Computed values

Calculations on a (010)-oriented surface of Ti2HfCN2 (Immm, No. 71) (8.9 Å thick film) with DFT (PBE) yield a calculated band gap of 0.00 eV. Calculations on a (100)-oriented surface of SnGeO4 (P-42_1m, No. 113) (7.0 Å thick film) with DFT (PBE) yield an avg. NN distance rNN of 1.912 Å, a vertical distance between the film's topmost and bottommost nuclei of 6.775 Å and a smallest interatomic separation of 1.833 Å. Calculations on GaAlP2 (Cm, No. 8) with DFT (PBEsol) yield a formation energy of -0.49 eV per atom. Calculations on neutral Cu at an interstitial site (Cu_i) in dialuminum trisulfide (Cc, No. 9) (30-atom supercell, S-rich conditions) with PBE+D3(BJ) (remark: doubtful: it includes the strain energy of another functional's geometry) yield an E_f of 1.89 eV. Calculations on a 2D form of Mo2SSe2Te (P2_1/m, No. 11) (2 layers thick) with PBE+D3(BJ) yield an electron affinity (EA) of 4.01 eV. Calculations on a (11-20)-oriented surface of NiTeSe (P3m1, No. 156) (9.3 Å thick film) with DFT (PBE) (remark: doubtful: it includes the strain energy of another functional's geometry) yield a surface formation energy of 0.57 J/m². With DFT (PBEsol), we obtain for NaAgAu2F8 (I422, No. 97) a maximum zone-centre phonon frequency ω_max of the modelled cell of 558.5 1/cm, an energy of mixing ΔE_mix (reference states: AgAuF4 and NaAuF4, both in space group I4/mcm) of 0.722 meV per atom, a shear modulus (VRH average) of 16.21 GPa, an E_VRH of 43.11 GPa, a Poisson's ratio νH in the Hill approximation of 0.330 and a longitudinal acoustic velocity (polycrystalline average) of 3.115 km s⁻¹. With DFT (PBE), we obtain for the (110) surface of NaFeF3 (Cmcm) (12.1 Å film) a surface formation energy of 0.43 J/m². Calculations on a (001)-oriented surface of lanthanum orthoniobate (I4_1/a, No. 88) (5.9 Å thick film) with DFT (PBE) yield an electron affinity (EA) of 2.62 eV. With DFT (r2SCAN), we obtain for a (001)-oriented surface of Ta2VC3 (Immm, No. 71) (9.2 Å thick film) an electronic DOS in a window of about ±0.2 eV centered on the Fermi energy of 0.493 states/eV per atom. With DFT (PBEsol), we obtain for dinickel germanide (P6_3/mmc, No. 194) a lattice parameter a of 3.975 Å and a lattice constant c of 5.012 Å. Measurements on it find a = 3.95, c = 5.04 Å (NiAs type, composition may deviate from nominal). Calculations on a 2D form of Hf3ZrSe7Te with DFT (PBEsol) (remark: doubtful) yield a work function Φ of 5.04 eV. With PBE+D3(BJ), we obtain for Al4B4N4Sb3As (P-6m2, No. 187) an average volume per atom of 17.0 A^3/atom. With DFT (r2SCAN), we obtain for a sheet of Hf2ZrS3Se3 an ionization potential (IP) of 6.06 eV. Calculations on a (110)-oriented surface of TaVRu2 (P4/mmm, No. 123) (4.1 Å thick film) with DFT-LDA yield an electronic DOS in a window of about ±0.2 eV centered on the Fermi energy of 1.292 states/eV per atom. With WC, we obtain for fcc aluminium an electronic DOS in a window of about ±0.2 eV centered on the Fermi energy of 0.390 states/eV per atom and a Fermi velocity averaged over the Fermi surface of 14.98 10⁵ m/s. Calculations on Ca3S2Se (P-6m2, No. 187) with DFT (PBEsol) yield a harmonic average of the effective mass of holes over crystal directions of 0.668 m0, a shear modulus (VRH average) of 35.24 GPa, an E_VRH of 87.71 GPa, a C11 of 101.2 GPa and a C12 of 35.23 GPa. Calculations on a sheet of VCrP2Se8 (C2) (1 layer) with r2SCAN+rVV10 yield an electron affinity (EA) of 5.22 eV. With DFT (r2SCAN), we obtain for a (11-20)-oriented surface of ScGaN2 (P3m1, No. 156) (10.1 Å thick film) (remark: doubtful: it includes the strain energy of another functional's geometry) a surface formation energy of 1.46 J/m². With DFT (PBE), we obtain for Ta3VNb2N6 (P31m, No. 157) an electronic DOS in a window of about ±0.4 eV centered on the Fermi energy of 0.165 states/eV per atom and an energy of mixing ΔE_mix (reference states: Ta2NbN3 and V2NbN3, both in space group P-62m) of 0.070 meV per atom. With DFT (PBEsol), we obtain for a (001)-oriented surface of MnFe2Ni3 (P2/m, No. 10) (6.1 Å thick film) a surface formation energy of 2.53 J/m². Calculations on neutral Li at an interstitial site (Li_i) in tin(IV) oxide (I4/m, No. 87) (36-atom supercell, O-rich conditions) with r2SCAN+D3(BJ) (remark: doubtful: it includes the strain energy of another functional's geometry) yield an E_f of -2.11 eV. Calculations on Li substituting for Na (site 3 of 3) in Na5Cl4Br (C2/m) (1 in 15) with r2SCAN+rVV10 (remark: doubtful: it includes the strain energy of another functional's geometry) yield a substitution energy E_sub of 0.19 eV. With MACE-MPA-0 (machine-learned potential), we obtain for a Mo-for-W substitution (MoW) in α-tungsten silicide (1 in every 9 substituted) a substitution energy E_sub of -0.42 eV.